First-principles data

With r2SCAN with HSE06 band edges, we obtain for the YNi₃/Ge(111) contact (remark: this method failed its lab check) an n-type SBH of 0.31 eV and a p-type SBH of 0.35 eV. Calculations on Fddd TiSi2(010) on I4/mcm Fe2B(211) with r2SCAN+rVV10 yield a work of separation W_sep of 3.45 J/m^2, a shortest nearest-neighbour distance across the interface of 2.06 angstrom and a contact potential difference V_CPD of -0.20 eV. Calculations on rhombohedral Fe₂O₃(10-11)/rock-salt SrPo(100) with r2SCAN+rVV10 yield a work of separation W_sep of 0.83 J/m^2, a shortest nearest-neighbour distance across the interface of 2.44 angstrom and an interface dipole potential step ΔV of 0.90 eV. Calculations on Sc3RuC4 on c-BN(001) with r2SCAN with HSE06 band edges (remark: this method failed its lab check) yield an n-type SBH of 3.02 eV and a p-type SBH of 2.76 eV. Calculations on the ZrGe₂/InP(100) contact with r2SCAN with HSE06 band edges (remark: this method failed a lab check: a barrier's change between two contacts on one III–V crystal; this method failed a lab check: a barrier's change between two nitrides or other such compounds on Si or Ge) yield an n-type SBH of 0.19 eV and a p-type SBH of 1.15 eV. With r2SCAN+rVV10 with HSE06 band edges, we obtain for InSe(0001) [P6₃/mmc] contacted by cubic TiN(100) (remark: this method failed a lab check: a barrier's change between two metals on one substrate) an n-type SBH of -0.50 eV and a p-type SBH of 1.62 eV. With r2SCAN+rVV10 with HSE06 band edges, we obtain for hexagonal ZnO(10-10)/perovskite YScO₃(110) a valence band offset of the film with respect to the substrate of 1.26 eV and a conduction band offset of the film with respect to the substrate of -2.52 eV. Calculations on Fm-3m NbN(100) on Fm-3m Co2MnSn(100) with r2SCAN+rVV10 yield a work of separation W_sep of 4.43 J/m^2, a shortest nearest-neighbour distance across the interface of 2.03 angstrom and a contact potential difference V_CPD of -0.64 eV. With r2SCAN+rVV10, we obtain for fcc Cu(111)/hexagonal Si₃N₄(0001) a shortest nearest-neighbour distance across the interface of 2.00 angstrom and an interface dipole potential step ΔV of -0.36 eV. With r²SCAN, we obtain for PdCu on 6H-SiC(0001) an interfacial energy per unit area (γ_int) of 1.07 J/m^2. Calculations on In0.9375Al0.0625P/In0.75Al0.25P on InP(001) with HSE06 + spin-orbit coupling yield a conduction band offset of the second layer with respect to the first layer of 0.248 eV, a valence band offset of the first layer with respect to the second layer of 0.028 eV, a theoretical bandgap of the first layer of 1.483 eV and a theoretical bandgap of the second layer of 1.759 eV. Calculations on tetragonal AlInP₂(112) [zincblende (110)]/cubic Si(110), fit 2 with r2SCAN+rVV10 with HSE06 band edges (remark: not checked against measurements) yield a valence band offset of the film with respect to the substrate of -0.51 eV and a conduction band offset of the film with respect to the substrate of 0.56 eV. Calculations on Zn0.4375Mg0.5625Te/CdS0.1875Se0.3125Te0.5 on ZnTe(001) with HSE06 + spin-orbit coupling yield a conduction band offset of the second layer with respect to the first layer of -1.296 eV, a valence band offset of the first layer with respect to the second layer of -0.029 eV, a theoretical bandgap of the first layer of 2.481 eV and a theoretical bandgap of the second layer of 1.155 eV. Calculations on the LaIr₂/SiGe(110) contact with r²SCAN yield an interfacial energy per unit area (γ_int) of -0.22 J/m^2. With r2SCAN+rVV10, we obtain for tetragonal W₅Si₃(100)/cubic K₂SnCl₆(100) (remark: this method failed a lab check: work of separation) a work of separation W_sep of 0.40 J/m^2. Calculations on a largely disordered Be₃Ti gate electrode on Al₂O₃, interfacial oxygen 7 nm⁻² with r²SCAN (remark: a learned potential made the glass; this method failed its lab check) yield an effective work function of the metal on the dielectric of 3.761 eV.